Computed values

AM05 run on TiGeO₄ in #14 finished: computed smallest direct gap = 1.356 eV
HSE06+D3(BJ) run on AgNCO in #11, oxygen-site arsenic, 1 in 8 finished: computed widest gap near the Fermi level = 1.950 eV, computed gap between filled and empty levels = 0.950 eV, net spin moment of the cell = 1 μB, largest spin moment on one atom = 0.286 μB
MS2 run on Ag₂ClBr(1 1 0) surface in #122, 6.4 Å film finished: electron affinity = 4.28 eV
PBEsol run on TaCo₂Ni(0001) surface in #166, 12.3 Å film finished: work function = 5.07 eV
r²SCAN+rVV10 run on V₂Ti₂O₇(0 1 0) surface in #2, 15.0 Å film (remark: doubtful: it includes the strain energy of another functional's geometry) finished: surface energy = 1.27 J/m²
r²SCAN run on Zr4Pt4Si3Ge in Pm finished: mean distance from Si to its 9 nearest neighbours = 2.672 Å, mean distance from Ge to its 9 nearest neighbours = 2.712 Å
PBEsol run on Pb₄Sn₂S₃Se₃ in #1, lead-site gallium (site 4 of 4), 1 in 8 (remark: doubtful) finished: substitution energy = 0.74 eV
r²SCAN run on Mg4Pd3Au in R-3m finished: lattice constant a = 4.501 Å, lattice constant c = 22.07 Å
PET-OMat-S (machine-learned potential) run on Cs5HBr4 in I4/mmm finished: formation energy = -1.55 eV per atom
rev-vdW-DF2 run on W₂Ir₃Zn in #123 (remark: doubtful) finished: density of states within about 0.4 eV of the Fermi level = 0.473 states/eV per atom
r²SCAN run on CaMg₂PAs in #156 finished: lattice constant a = 4.285 Å, lattice constant c = 7.037 Å
optB88-vdW run on NbRu₃Ge₂(1 0 1) surface in #123, 8.6 Å film finished: work function = 4.61 eV
r²SCAN run on Ba₈RhPt₃ in #166, neutral barium interstitial, 24-atom cell finished: largest shift of a host atom = 0.376 Å
PET-OMat-S (machine-learned potential) run on Tl4CdHgSi2Te8 in P-42m finished: formation energy = -0.26 eV per atom
r²SCAN+SOC run on LaN₂(0 1 0) surface in #15, 8.2 Å film finished: work function = 2.32 eV
HSE06 run on Mg₃Y₃IrAgCu in #143 finished: density of states within about 0.4 eV of the Fermi level = 0.642 states/eV per atom